Calculated properties

tetragonal PdIrP (No. 129) | DFT-r2SCAN | Ir 5d projected DOS at the Fermi level (states/eV per Ir atom): 0.090 | Pd 4d projected DOS at the Fermi level (states/eV per Pd atom): 0.19 | P 3p projected DOS at the Fermi level (states/eV per P atom): 0.12
trigonal BeSrAsH (No. 156) | DFT-r2SCAN | strontium electric field gradient (V_zz): 2.08 ×10²¹ V/m² | asymmetry parameter of the electric field gradient at Sr: 0.00 | magnitude of C_Q(Sr): 15.3 MHz | highest-frequency Sr NQR line: 2.56 MHz | beryllium electric field gradient (V_zz): -0.118 ×10²¹ V/m² | asymmetry parameter of the electric field gradient at Be: 0.00
tetragonal Zn3Y2Ba (No. 123) | DFT-r2SCAN | g(E_F): 0.75 per eV per atom
monoclinic CuSc2Si (No. 11) | DFT-r2SCAN | bulk resistivity times mean free path along the axis where the product is largest: 29.9 ×10⁻¹⁶ Ω m² | current spin polarization: 34 %